Calculated properties

* Bi4Sb2Te9, sheet: DFT-r2SCAN electron effective mass 0.11 m0
* WSSe (P-3m1), 2D slab, 2L: r2SCAN+D3(BJ) (remark: doubtful) electron effective mass 0.33 m0
* PtS2 (platinum disulfide) (P-3m1), 2D slab, number of layers: 1: DFT (LDA) electron effective mass 0.37 m0
* ilmenite CdTiO3 (R-3): DFT-PBEsol (remark: doubtful) electron effective mass 2.20 m0
* Hf2Ge3SiN8 (Pm): DFT-PBE electron effective mass 0.34 m0
* GaAl2InP4 (Cm): GLLB-SC electron effective mass 0.27 m0
* TiSiO4 (titanium orthosilicate) (Cmmm): DFT-PBE electron effective mass 0.85 m0
* MgGeO3 (magnesium metagermanate) (Cm): mBJ electron effective mass 0.41 m0
* Bi3SbS2Te2Se2 (Cm): r2SCAN+D3(BJ) electron effective mass 0.27 m0
* TaPb2YO6 (Amm2): DFT-PBE electron effective mass 0.45 m0
* PtLi2H4 (I4/mmm): PW91 electron effective mass 0.36 m0
* Ga2In3As5 (Imm2): DFT-r2SCAN (remark: doubtful: the gap is so narrow that the bands may be inverted) electron effective mass 0.02 m0 [experimental value: Ga0.4In0.6As (alloy, F-43m): electron mass = 0.038 m_e (300 K, n-type, n = 1e18 to 1e19 cm-3, infrared reflectivity)]